First-principles data

Calculations on a Ru substitutional on Al in ordered Ga₀.₇₅Al₀.₂₅P (P-43m) (an ordered alloy, in the growth that favours it most, with chemical potentials relative to the elements of -0.7 eV for Ru and -0.81 eV for Al) with r2SCAN with HSE06 band edges (remark: not checked against measurements) yield a ΔEf(q = +2) with the Fermi energy at the VBM of 1.74 eV, a ΔEf(q = +1) with the Fermi energy at the VBM of 1.22 eV, a ΔEf(q = 0) with the Fermi energy at the VBM of 2.34 eV, a ΔEf(q = -1) with the Fermi energy at the VBM of 3.83 eV, a ΔEf(q = -2) with the Fermi energy at the VBM of 5.81 eV and a ΔEf(q = -3) with the Fermi energy at the VBM of 8.55 eV.
Calculations on interstitial Si in GaAlSb2 (P-4m2) (an ordered alloy, in the growth that favours it most, with chemical potentials relative to the elements of 0 eV for Si) with r2SCAN+rVV10 with HSE06 band edges (remark: a lower state may be missing; not checked against measurements) yield a ΔEf(q = +2) with the Fermi energy at the VBM of 2.02 eV, a ΔEf(q = +1) with the Fermi energy at the VBM of 2.77 eV, a ΔEf(q = 0) with the Fermi energy at the VBM of 3.32 eV, a ΔEf(q = -1) with the Fermi energy at the VBM of 4.28 eV, a ΔEf(q = -2) with the Fermi energy at the VBM of 5.44 eV and a midgap formation energy of 3.11 eV.
Calculations on a B substitutional on O in Aurivillius-phase SrBi₂Ta₂O₉ (Cmc2₁) (on the 8b site with 1 Ta neighbours at a mean 1.89 Å, with the pure elements as reservoirs) with HSE06 (remark: a lower state may be missing; not checked against measurements) yield a ΔEf(q = -3) with the Fermi energy at the VBM of 16.69 eV.
With r2SCAN with HSE06 band edges, we obtain for interstitial Pt in α-quartz GeO2 (P3121) (in the growth that favours it most, with chemical potentials relative to the elements of 0 eV for Pt) (remark: a lower state may be missing; an unsure finite-size correction; not checked against measurements) a ΔEf(q = +4) with the Fermi energy at the VBM of -3.02 eV, a ΔEf(q = +3) with the Fermi energy at the VBM of -3.37 eV, a ΔEf(q = +2) with the Fermi energy at the VBM of -2.31 eV and a midgap formation energy of 3.18 eV.
With HSE06, we obtain for an As substitutional on O in corundum (Al₂O₃) (with the pure elements as reservoirs) (remark: not checked against measurements) a ΔEf(q = +4) with the Fermi energy at the VBM of -1.47 eV.
With r2SCAN with HSE06 band edges, we obtain for a Ru substitutional on Zr in antiferroelectric PbZrO₃ (in the growth that favours it most, with chemical potentials relative to the elements of 0 eV for Ru and -7.58 eV for Zr) (remark: not checked against measurements) a ΔEf(q = -2) with the Fermi energy at the VBM of 5.57 eV, a ΔEf(q = -3) with the Fermi energy at the VBM of 9.44 eV, a ΔEf(q = -4) with the Fermi energy at the VBM of 12.35 eV and a midgap formation energy of 0.53 eV.
With r2SCAN with HSE06 band edges, we obtain for a Fe substitutional on Ta in ferroelectric LiTaO₃ (in the growth that favours it most, with chemical potentials relative to the elements of -2.65 eV for Fe and -8.51 eV for Ta) (remark: not checked against measurements) a ΔEf(q = -3) with the Fermi energy at the VBM of 10.88 eV and a midgap formation energy of 1.01 eV.
With r2SCAN with HSE06 band edges + a polaron self-interaction correction, we obtain for a Sr substitutional on Al in YAl₃N₄ (yttrium aluminum nitride) (Cm) (an ordered alloy, on the 2a site with 4 N neighbours at a mean 1.96 Å, in the growth that favours it most, with chemical potentials relative to the elements of -0.75 eV for Sr and -2.23 eV for Al) (remark: a lower state may be missing; the host itself is unstable; the chemical potentials are unsure; not converged with the cell's size; not checked against measurements) a ΔEf(q = 0) with the Fermi energy at the VBM of 1.84 eV.
Calculations on a Pd substitutional on Hf in ordered Hf₀.₅Zr₀.₅O₂ (P-1) (an ordered alloy, in the growth that favours it most, with chemical potentials relative to the elements of -0.08 eV for Pd and -9.21 eV for Hf) with r2SCAN with HSE06 band edges (remark: not checked against measurements) yield a ΔEf(q = 0) with the Fermi energy at the VBM of 2.01 eV, a ΔEf(q = -1) with the Fermi energy at the VBM of 4.45 eV, a ΔEf(q = -2) with the Fermi energy at the VBM of 6.99 eV, a ΔEf(q = -3) with the Fermi energy at the VBM of 11.24 eV, a ΔEf(q = -4) with the Fermi energy at the VBM of 16.11 eV and a midgap formation energy of 1.61 eV.
With r2SCAN with HSE06 band edges, we obtain for Si at an interstitial site in ordered In₀.₂₅Al₀.₇₅P (P-43m) (an ordered alloy, in the growth that favours it most, with chemical potentials relative to the elements of 0 eV for Si) (remark: a lower state may be missing; the guest may have taken a host atom's site; an unsure finite-size correction; not checked against measurements) a ΔEf(q = +4) with the Fermi energy at the VBM of 0.09 eV.
Calculations on B at an interstitial site in beta-Si₃N₄ (P6₃/m) (with the pure elements as reservoirs) with HSE06 (remark: a lower state may be missing; an unsure finite-size correction; not checked against measurements) yield a ΔEf(q = -5) with the Fermi energy at the VBM of 28.73 eV.
With r2SCAN+rVV10 with HSE06 band edges + a hydrogenic model with r2SCAN's band mass, we obtain for Cu at an interstitial site in cubic CdTe (in the growth that favours it most, with chemical potentials relative to the elements of 0 eV for Cu) (remark: a lower state may be missing; not checked against measurements) a ΔEf(q = 0) with the Fermi energy at the VBM of 1.76 eV.
With HSE06, we obtain for Fe at an interstitial site in Al₇BN₈ (Cm) (an ordered alloy, with the pure elements as reservoirs) (remark: a lower state may be missing; a hybrid suits this metal reservoir poorly; not checked against measurements) a ΔEf(q = -1) with the Fermi energy at the VBM of 7.29 eV, a ΔEf(q = -2) with the Fermi energy at the VBM of 11.60 eV and a ΔEf(q = -3) with the Fermi energy at the VBM of 16.53 eV.
Calculations on Ge on In's site in InAl3As4 (P-43m) (an ordered alloy, in the growth that favours it most, with chemical potentials relative to the elements of 0 eV for Ge and -0.66 eV for In) with r2SCAN with HSE06 band edges (remark: not checked against measurements) yield a ΔEf(q = +1) with the Fermi energy at the VBM of -0.78 eV, a ΔEf(q = -1) with the Fermi energy at the VBM of 3.12 eV and a midgap formation energy of 0.29 eV.
Calculations on a Pd substitutional on Si in Si₂CN₄ (Aea2) (with the pure elements as reservoirs) with HSE06 (remark: a hybrid suits this metal reservoir poorly; not checked against measurements) yield a ΔEf(q = -3) with the Fermi energy at the VBM of 17.54 eV and a ΔEf(q = -4) with the Fermi energy at the VBM of 23.30 eV.
Calculations on a Re substitutional on Cd in zincblende CdS (F-43m) (with chemical potentials relative to the elements of 0 eV for Re and 0 eV for Cd) with r2SCAN with HSE06 band edges (remark: an unsure finite-size correction; not checked against measurements) yield a ΔEf(q = +4) with the Fermi energy at the VBM of 1.05 eV and a ΔEf(q = +3) with the Fermi energy at the VBM of 0.52 eV.